Simulation summary

Calculations on monoclinic AuCuAg₅ [P2/m, #10] with vdW-DF yield a DOS within ~0.4 eV of EF of 0.250 states/eV per atom.
Calculations on a neutral N interstitial in trigonal PtLaMg [P31m, #157] (cell size N_atoms = 27) with rev-vdW-DF2 yield a DOS within ~0.4 eV of EF of 0.621 states/eV per atom.
Calculations on Ti replacing Sc in tetragonal AgNi₂Sc [P4/mmm, #123] (site fraction 1/8) with r2SCAN yield a DOS within ~0.4 eV of EF of 0.577 states/eV per atom.
With PBEsol, we obtain for tetragonal AgSc₃Mg₄ [P4/mmm, #123] a DOS within ~0.4 eV of EF of 0.861 states/eV per atom.
With optB88-vdW, we obtain for monoclinic W₄Ir₄PO₁₉ [Cm, #8] a DOS within ~0.4 eV of EF of 0.301 states/eV per atom.
With HSE06, we obtain for O substituting for N in Ca3WN3 [P63/m] (1 in 12) a DOS within ~0.4 eV of EF of 0.306 states/eV per atom.
With vdW-DF2, we obtain for Au replacing Ni in triclinic Al₃NiY₃ [P-1, #2] (site fraction 1/4) (remark: doubtful: the average over energy may be far from the value at the Fermi level itself, and can even change the other way) a DOS within ~0.4 eV of EF of 0.924 states/eV per atom.
Calculations on Sn replacing Ta in anti-CdI2-type Ta₂C (site fraction 1/18) with r2SCAN+SOC yield a DOS within ~0.4 eV of EF of 0.240 states/eV per atom.
Calculations on a neutral Cd-on-P antisite in Pt5CdP [P4/mmm] (28-atom cell) with r2SCAN yield a DOS within ~0.4 eV of EF of 0.565 states/eV per atom.
Calculations on a neutral Pt vacancy in orthorhombic PdPtMg₂ [Cmmm, #65] (cell size N_atoms = 32) with TASK yield a DOS within ~0.4 eV of EF of 0.235 states/eV per atom.
Calculations on tetragonal Zn₄PdCa₂Si₃ [P-4m2, #115] with optPBE-vdW yield a DOS within ~0.4 eV of EF of 0.324 states/eV per atom.
With r2SCAN, we obtain for cubic Cu₅Ti [F-43m, #216] a DOS within ~0.4 eV of EF of 0.563 states/eV per atom.
Calculations on orthorhombic ordered CoGe₁.₅Si₀.₅ [Aem2, #39] with PBEsol yield a DOS within ~0.4 eV of EF of 0.408 states/eV per atom.
With r2SCAN, we obtain for TiRh4Al3 [P4/mmm] a DOS within ~0.4 eV of EF of 0.513 states/eV per atom.
Calculations on Ti₅C₃Si₂ MAX phase with r2SCAN yield a DOS within ~0.4 eV of EF of 0.324 states/eV per atom.
With HSE06, we obtain for Mo4AlGeC2 [Amm2] a DOS within ~0.4 eV of EF of 0.458 states/eV per atom.
Calculations on monoclinic SnY₃Te₂ [C2/m, #12] with EV93 yield a DOS within ~0.4 eV of EF of 0.348 states/eV per atom.
Calculations on La replacing Y (next to 3 Ca, 12 Mg and 1 Y) in trigonal Y₃Mg₈Ca [P3m1, #156] (site fraction 1/9) with PBEsol yield a DOS within ~0.4 eV of EF of 0.978 states/eV per atom.
With r2SCAN+D3(BJ)+SOC, we obtain for TaMoN [P4/nmm] a DOS within ~0.4 eV of EF of 0.254 states/eV per atom.
With PBEsol, we obtain for a neutral Hf vacancy (17-fold site) in hexagonal Hf₅Ge₃N [P6₃/mcm, #193] (cell size N_atoms = 36) a DOS within ~0.4 eV of EF of 0.438 states/eV per atom.
Calculations on Br replacing S in monoclinic Sc₄NS [C2/m, #12] (site fraction 1/6) with HISS yield a DOS within ~0.4 eV of EF of 0.438 states/eV per atom.
With PBEsol, we obtain for a neutral O interstitial in CuAl5 [P-3m1] (24-atom cell) a DOS within ~0.4 eV of EF of 0.342 states/eV per atom.
Calculations on hexagonal VMoS₂Se₂ [P-6m2, #187] with vdW-DF2 yield a DOS within ~0.4 eV of EF of 0.316 states/eV per atom, an electron spin polarization in an energy window around EF of -36.88 % and a highest spin magnetic moment among all atomic sites of 0.909 Bohr magnetons.
With v2-sregTM, we obtain for a neutral Mg vacancy in tetragonal Rh₃Ti₂Mg [P4/mmm, #123] (cell size N_atoms = 24) a DOS within ~0.4 eV of EF of 0.696 states/eV per atom.